First-principles data

Formula	Space group	System	Functional	Remark	Result
Si dangling-bond site backed by three N and substituted with P, near the interface of Si$_{3}$N$_{4}$ on the polar orientations of Al$_{0.25}$Ga$_{0.75}$N	-	Si$_{3}$N$_{4}$/Al$_{0.25}$Ga$_{0.75}$N interface #2 (N-polar, (000-1)), 1.0 Å on the amorphous Si$_{3}$N$_{4}$ side	r2SCAN	one site in one model; shallow levels aren't counted; the defect moves or rebonds away from this site	stable defect charge at E$_{F}$ − E$_{V}$ = 0, with E$_{V}$ that of Al$_{0.25}$Ga$_{0.75}$N 2 e; q (E$_{F}$ at Al$_{0.25}$Ga$_{0.75}$N CBM) 0.00 e
gaseous PCl2(NHtBu)	-	name: (tert-butylamino)dichlorophosphine	CCSD(T)//ωB97X-D3(BJ)	not checked against measurements; the ion is at best metastable	ionization energy (adiabatic) 8.62 eV
insertion reaction CuI + SiCl$_{2}$ → Cu(SiCl$_{2}$I) in the gas phase	-	-	PBE0-D3(BJ)//ωB97X-D3(BJ)	the same calculation in ωB97M-V missed its lab check on transition metals' reaction enthalpies	enthalpy change of the reaction at 298 K -140.3 kJ/mol
initial complex formed between ScCl$_{2}$I and HI in the gas phase before protolytic cleavage to ScClI$_{2}$ and HCl	-	S = 0	r2SCAN-D4//ωB97X-D3(BJ)	not checked against measurements	H$_{rel}$ (298 K, separated reactants as zero) -56.6 kJ/mol
SiO$_{2}$/4H-SiC(1-100)	-	C atom (bonded to 1 H at 1.10 Å and 3 Si at 1.81 to 1.84 Å; bonded to the added H; 0.7 Å into the 4H-SiC from the interface) at interstitial H (charge -1; 1.7 Å into the 4H-SiC from the interface) in a stack	PBEsol ΔSCF on HSE06 geometries	atoms' shifts narrowly missed their lab check; one small model of the interface	C 1s core-level shift relative to the mean binding energy inside defect-free 4H-SiC -0.77 eV; initial-state (IS) core-level shift ΔE$_{IS}$ of C 1s, with the mean binding energy inside defect-free 4H-SiC taken as zero -1.06 eV; core-hole screening component of the carbon 1s XPS shift from the mean peak position inside the 4H-SiC without the defect 0.29 eV
amorphous Ga-Zn-O with Ga:Zn = 1:2	-	O atom (bonded to 2 Ga and 2 Zn; 3.65 Å from the defect) at interstitial H (charge -1; as a hydroxyl; nearest metals Zn at 2.4 Å, Zn at 2.4 Å, Zn at 2.4 Å, Zn at 2.7 Å and Ga at 2.9 Å)	LAK on r2SCAN geometries	such values missed their lab check; a learned potential made the glass; it may ionize in a larger cell; metals trap two of the electrons, and in HSE06 such forms are almost never as stable as charge +1; includes a lasting rearrangement of the glass	¹⁷O quadrupolar coupling constant C_Q 2.55 MHz
cobalt monosilicide	P2$_{1}$3, #198	free-standing (100) slab, 0.66 nm thick,, 12 atomic layers, Co/Si termination on both surfaces, each cut 0.87 Å above the next Co/Si layer, ordered Cl adlayer on the top surface at 5.2 atoms/nm², T = 300 K, transport along the lower-conductance in-plane <100> direction	RPBE on rescaled r2SCAN geometries	not checked against measurements; a lower magnetic state may have been missed; functionals differ widely on its moments	Sharvin conductance per unit width 1.79 G₀/nm; specific ballistic conductance G$_{b}$/A 0.208 ×10¹⁵ S/m²; ballistic conductance per area normalized to the bulk value 2.75; conductivity relative to bulk at the same constant relaxation time 1.96; G↑/(G↑ + G↓) in the ballistic limit (↑ = majority spin) 73 %
OH-terminated α-cristobalite SiO$_{2}$(101) with 4.9 single Si-OH groups per nm²	-	band of the bend of OH bonded to Hf and Si (the higher in wavenumber of 2 such; one mode per cell) at the reacting site after the step Ta-O-H* + HfCl4 → Ta-O-HfCl3* + HCl (earlier: TaCl5 binds at O-H and loses Cl as HCl, then H2O replaces the grafted group's Cl with OH, releasing HCl (four times)), 1.6 nm² supercell	PBEsol	not checked against measurements; the product may have lower forms	IR band intensity per simulation cell (electric field along the surface normal) 120 km/mol
amorphous In-Ga oxide (In:Ga = 1:5)	-	O atom (neighbours Ga at 1.80 Å (which has 6 O), Ga at 1.82 Å (4 O)), defect-free, quenched sample 5	r2SCAN	not checked against measurements; a learned potential made the glass	initial-state O 1s core-level shift (CLS) from the mean O binding energy in the defect-free film -0.67 eV
bare p(2×2) buckled-dimer (100) surface of silicon modified by adding 5.1 HCl per square nanometer	-	recoil ejection of H from the surface, H atom 0.81 Å below the topmost atom, with 1 H-Si bond to the surface, 3.906 eV recoil along the outward surface normal, 1.18 nm² cell, 0 K, single trajectory	r2SCAN molecular dynamics	-	magnetization integrated over the atomic spheres of the H at 83.64 fs 0.38 μB
trinickel silicide	Pm-3m, #221	interstitial I diffusion, at rest: I in a Si site, Si expelled, highest 3D-diffusion saddle, I neighbours 8 Ni, 2 Si, host Ni off lattice sites	r2SCAN	-	lowest of the three local vibrational mode energies of I (host atoms fixed) 21 meV; second-lowest of the three local vibrational mode energies of I (host atoms fixed) 25 meV; energy of the highest of the three local vibrational modes of I in a frozen host lattice 30 meV
SiH$_{3}$CH$_{3}$* ⟶ SiH$_{2}$CH$_{3}$* + H* on a 7.6 nm⁻² F-precovered, Si-terminated PtSi(011) surface (b < a < c)	-	1.58 nm² surface supercell	harmonic transition-state theory on RPBE//rev-vdW-DF2	the surface itself rearranges; the layer rearranges into a lower form than its reference; it may split as it lands; the layer has a lower arrangement that the search missed; the saddle has no imaginary mode on a rigid slab; counts from the reactant's rearranged layer; the top may be too high, as its layer is in a higher form than the reactant's; may include a further rebuilding of the surface; the reactant is unbound in this method, so this means little	log10(k$_{1}$/s⁻¹), forward step, T = 200 °C 4.3; log10(k$_{1}$/s⁻¹), forward step, T = 300 °C 5.7; log10(k$_{1}$/s⁻¹), forward step, T = 400 °C 6.7
monoclinic hafnium oxide	-	$\mathrm{Si_{Hf}}$-$\mathrm{Si_{Hf}}$ associate, charge +1, spin 1/2, about C1 symmetry, nucleus: O with 3 Hf at 2.07 to 2.17 Å and 1 O at 2.13 Å, 2.13 Å from the atom with the most spin	DD-PBE0 on HSE06 geometries	-	¹⁷O Fermi contact term -71.9 MHz; uniaxial hyperfine constant b of the oxygen-17 nucleus (A∥ = a + 2b) -72.8 MHz; C$_{Q}$(¹⁷O) -6.12 MHz; integrated spin magnetization in the atom's Voronoi volume 0.444 electrons
amorphous In-Ga-Zn-O (In:Ga:Zn = 1:1:2)	-	In atom (bonded to 5 O; 3.31 Å from the defect) at an O vacancy (charge +2; the missing O was bonded to 4 In; nearest metals In at 2.3 Å, In at 2.4 Å, In at 2.4 Å, Zn at 2.8 Å and In at 3.3 Å)	LAK on r2SCAN geometries	such values missed their lab check, which had only other elements; a learned potential made the glass; includes a lasting rearrangement of the glass	C_Q(¹¹⁵In) -163 MHz
dissociation of adsorbed WOCl$_{4}$ into adsorbed WOCl$_{3}$ and Cl on W-covered, Si-terminated tetragonal WSi$_{2}$(112) (18.5 W nm⁻²)	-	1.24 nm² surface supercell	rev-vdW-DF2	the layer is metastable; further bonds break past the saddle	W-Cl separation at the saddle point for the dissociating bond 3.03 Å; rigid-slab imaginary frequency at the first-order saddle point, given as a positive number 65 cm-1; q$_{ads}$(TS), net Bader charge -1.84 e; zero-point energy correction to the forward activation energy -0.01 eV
the reaction MoF6* + B* → MoF5* + BF* on Mo(321) precovered with 16.2 B per nm²	-	1.11 nm² cell	r2SCAN+rVV10//rev-vdW-DF2	the same calculation in rev-vdW-DF2 missed its lab check on clean surfaces' barriers; the search may have missed a lower arrangement of the layer	activation energy E$_{a}$ (reference: reactants adsorbed separately) 1.30 eV